* Mo2Sn2S7Se [P3m1], at the lattice parameters of Sn2Ge2S7Se: rev-vdW-DF2 density of states within about 0.4 eV of the Fermi energy 0.473 states/eV per atom
* ReMo3S4Se4 [P3m1]: DFT-r2SCAN density of states within about 0.4 eV of the Fermi energy 0.223 states/eV per atom, spin polarization around the Fermi energy 27.26 %, highest spin magnetic moment among all atomic sites 0.570 μ_B
* In6Ga2Se5S3 [P3m1], +3% uniaxial strain along [1-100]: PBE+D3(BJ) ⟨ε⊥⟩ -0.813 %
* In4P2AsSb [P-42m]: SevenNet-0 (machine-learned potential) (remark: without LO-TO splitting) top zone-centre optical mode 271 1/cm